First-principles data

* monoclinic AuI8Rb2 [C2/m, monoclinic]: r2SCAN+rVV10 DOS at E_F 0.15 per eV per atom